Simulation summary

Compound & Symmetry & System & Functional & Remark & Total magnetic moment per atom [μB/atom] \\
\hline
monoclinic Fe-Co-Pt compound Fe2CoPt3 (001) & No. 10 & 13.0 Å film & DFT-HSE06 & - & 1.7 \\
tetragonal Rh-Ni compound RhNi4 & No. 139 & - & DFT-r2SCAN & - & 0.8 \\
tetragonal chromium(II) bromide (001) & No. 136 & 7.5 Å film & vdW-DF2 & - & 1.3 \\
tetragonal Fe-Pt-Zn compound FePt5Zn4 (110) & No. 123 & 7.9 Å film & optB88-vdW & - & 0.3 \\
tetragonal Co-Pt-Cu compound Co2Pt3Cu (101) & No. 123 & 10.4 Å film & DFT-r2SCAN & - & 0.8 \\
PtPd4Ni4 & I4/mmm & (100) surface, 8.0 Å film & DFT-r2SCAN & - & 0.6 \\
LiFeO3 & Pnna & (100) surface, 9.5 Å film & DFT-r2SCAN & not the ground state & 0.6 \\
Fe5Si & P-3m1 & (10-10) surface, 13.6 Å film & EV93 & - & 1.8 \\
magnesium iron germanide MgFe6Ge4 & - & (0001) surface slab, about 13 Å thick (on the ordered crystal's own axes), with Si for the outermost Ge & DFT-HSE06 & - & 1.4 \\
scheelite europium orthovanadate (001) & - & 11.3 Å film & DFT-PBEsol & - & 1.0 \\
orthorhombic strontium copper manganese selenide SrCuMnSe3 (110) & No. 63 & 3.7 Å film & DFT-PBEsol & - & 0.7 \\
trigonal potassium chromium osmium oxide KCrOsO6 & No. 149 & - & DFT-r2SCAN & not the ground state & 0.3 \\